{"compound": "Fe2CoAlC", "space_group": "P4/mmm", "system": "at 3 GPa", "method": "rev-vdW-DF2+SOC", "net magnetization [Bohr magnetons per atom]": 0.2}
{"compound": "InCuFe₂S₄", "space_group": "I4̄2m, no. 121", "method": "GGA-PBEsol", "net magnetization [Bohr magnetons per atom]": 0.0}
{"compound": "Co2Pt2Ni", "space_group": "Imm2", "system": "-2.25% biaxial strain in the (001) plane, other dimensions held", "method": "r²SCAN", "net magnetization [Bohr magnetons per atom]": 1.0}
{"compound": "Ag2AlFeCl6I2", "space_group": "P1", "system": "spins ferromagnetic", "method": "B1WC", "net magnetization [Bohr magnetons per atom]": 0.4}
{"compound": "Co₂PdSiO₄", "space_group": "Fmm2, no. 42", "system": "under biaxial strain of +3% in the (001) plane", "method": "r2SCAN+rVV10", "net magnetization [Bohr magnetons per atom]": 0.8}
{"compound": "Fe3Co3Pt2", "space_group": "Fmmm", "system": "-0.75% biaxial strain in the (010) plane", "method": "HSE", "remark": "doubtful: the cells may be in different spin or electronic states, so their differences needn't come from the stated change", "net magnetization [Bohr magnetons per atom]": 2.0}
{"compound": "Na₂ScCrSe₄", "space_group": "P2/m, no. 10", "system": "parallel spins", "method": "r²SCAN", "net magnetization [Bohr magnetons per atom]": 0.4}
{"compound": "Ba2FeTaO6", "space_group": "Fm-3m", "system": "spins parallel", "method": "WC", "net magnetization [Bohr magnetons per atom]": 0.5}
{"compound": "chromium(III) oxychloride", "system": "free-standing 2D crystal, uniaxial ΔL/L_0 = +0.5% along the in-plane direction orthogonal to a shortest lattice vector", "method": "LAK", "net magnetization [Bohr magnetons per atom]": 1.0}
{"compound": "CoNiCu₃", "space_group": "Imm2, no. 44", "method": "LDA", "net magnetization [Bohr magnetons per atom]": 0.4}
{"compound": "vanadium dioxide(R)", "system": "parallel spins", "method": "BEEF-vdW", "net magnetization [Bohr magnetons per atom]": 0.3}
{"compound": "RuCo₂NiAl₄", "space_group": "P4/mmm, no. 123", "method": "r²SCAN", "net magnetization [Bohr magnetons per atom]": 0.1}
{"compound": "FePt2Zn", "space_group": "P4/mmm", "system": "+1.2% biaxial strain in the (001) plane", "method": "r²SCAN", "net magnetization [Bohr magnetons per atom]": 0.9}
{"compound": "NiAs-type chromium(II) sulfide", "system": "using the TiS cell parameters", "method": "MS-PBEl", "net magnetization [Bohr magnetons per atom]": 1.7}
{"compound": "MnCo₃Ge₂O₈", "space_group": "Imma, no. 74", "method": "r²SCAN", "net magnetization [Bohr magnetons per atom]": 0.1}
{"compound": "TiMnPdCd", "space_group": "Pmmm, no. 47", "system": "under biaxial strain of +1.5% in the (010) plane", "method": "optB88-vdW", "remark": "doubtful", "net magnetization [Bohr magnetons per atom]": 0.3}